Calculations on ScAl4GaN6 (space group Cm) with PBEsol yield a mixing energy relative to Sc₅GaN₆ and Al₅GaN₆ in the C2/m structure of 52.75 meV/atom.